Calculated properties

* zirconium nickel silicide (Zr4NiSi4) [C2/m]: r²SCAN unscreened free-electron (Drude) plasma energy 3.15 eV, minimum Drude plasma frequency over polarization directions 2.74 eV, lowest-energy plasmon 18.36 eV, fraction of incident sunlight absorbed by an opaque specimen 47 %, T_vis of a 10 nm film 24 %, hyperbolic bandwidth 0.00 eV
* Mg4Pt [Pbam]: r²SCAN unscreened free-electron (Drude) plasma energy 6.36 eV, minimum Drude plasma frequency over polarization directions 5.71 eV, lowest-energy plasmon 11.43 eV, −ε′/ε″ (633 nm) 1.5, fraction of incident sunlight absorbed by an opaque specimen 22 %, T_vis of a 10 nm film 31 %